Compound & Space group & Case & Theory & Remark & Result \\
\hline
(11-20) rhombohedral ordered Cd0.2Zn0.8S surface & R3m & 7.7-Å-thick slab & DFT-PBEsol & - & ⟨dNN⟩ 2.289 Å; slab thickness between the outermost nuclei 6.593 Å; minimum nearest-neighbour distance 2.240 Å \\
(10-11) hexagonal Ag3Li surface & P63/mmc & 10.1-Å-thick slab & DFT-PBEsol & - & ⟨dNN⟩ 2.729 Å; slab thickness between the outermost nuclei 9.492 Å; minimum nearest-neighbour distance 2.569 Å \\
InCr3O4Cl4 & Pmm2 & sheet, 2 layers & rVV10 & - & ⟨dNN⟩ 2.150 Å; thickness d from the bottommost to the topmost atom 13.16 Å; mean spacing of neighbouring layers 7.843 Å \\
(110) cubic CrLiRu2 surface & Fm-3m & 10.3-Å-thick slab & DFT-PBE & doubtful & ⟨dNN⟩ 2.462 Å; slab thickness between the outermost nuclei 10.37 Å; minimum nearest-neighbour distance 2.336 Å \\
(110) orthorhombic O2SZn3 surface & Cmc21 & 10.2-Å-thick slab & DFT (r2SCAN) & - & ⟨dNN⟩ 2.002 Å; slab thickness between the outermost nuclei 9.023 Å; minimum nearest-neighbour distance 1.879 Å \\
(001) rutile F2Mn surface & - & 8.3-Å-thick slab & DFT-PBEsol & not the ground state & ⟨dNN⟩ 2.011 Å; slab thickness between the outermost nuclei 6.454 Å; minimum nearest-neighbour distance 1.916 Å \\
(100) monoclinic CoCu surface & C2/m & 4.1-Å-thick slab & DFT-PBE & - & ⟨dNN⟩ 2.422 Å; slab thickness between the outermost nuclei 2.162 Å; minimum nearest-neighbour distance 2.325 Å \\
CaNi2Si2 & I4/mmm & (100) surface, 7.9 Å film & DFT-PBEsol & - & ⟨dNN⟩ 2.377 Å; slab thickness between the outermost nuclei 6.130 Å; minimum nearest-neighbour distance 2.213 Å \\
(110) orthorhombic Ge2Si2TiW surface & F222 & 6.2-Å-thick slab & DFT-PBEsol & - & ⟨dNN⟩ 2.498 Å; slab thickness between the outermost nuclei 5.707 Å; minimum nearest-neighbour distance 2.448 Å \\
(100) anti-Ruddlesden–Popper As2Ca4O surface & I4/mmm & 4.5-Å-thick slab & DFT-PBEsol & - & ⟨dNN⟩ 2.541 Å; slab thickness between the outermost nuclei 2.653 Å; minimum nearest-neighbour distance 2.250 Å \\
(11-20) trigonal BiGa2InSb2 surface & P3m1 & 6.7-Å-thick slab & DFT-PBEsol & - & ⟨dNN⟩ 2.697 Å; slab thickness between the outermost nuclei 5.208 Å; minimum nearest-neighbour distance 2.631 Å \\
Ga2TeSe & R3m & sheet, 3 layers & r2SCAN+D3(BJ) & - & ⟨dNN⟩ 2.496 Å; thickness d from the bottommost to the topmost atom 21.26 Å; mean spacing of neighbouring layers 8.215 Å \\
VNi3Te8 & C2/m & sheet, 2 layers & rVV10 & - & ⟨dNN⟩ 2.622 Å; thickness d from the bottommost to the topmost atom 9.036 Å; mean spacing of neighbouring layers 5.740 Å \\
CsSeO4 & I41/amd & (001) surface, 7.3 Å film & DFT-PBEsol & - & ⟨dNN⟩ 1.887 Å; slab thickness between the outermost nuclei 5.287 Å; minimum nearest-neighbour distance 1.657 Å \\
(110) rock-salt InP surface & - & 9.7-Å-thick slab & DFT-PBEsol & - & ⟨dNN⟩ 2.656 Å; slab thickness between the outermost nuclei 7.616 Å; minimum nearest-neighbour distance 2.635 Å \\
(100) orthorhombic NiPtSi2 surface & Pmn21 & 7.0-Å-thick slab & DFT-PBE & - & ⟨dNN⟩ 2.321 Å; slab thickness between the outermost nuclei 5.238 Å; minimum nearest-neighbour distance 2.245 Å \\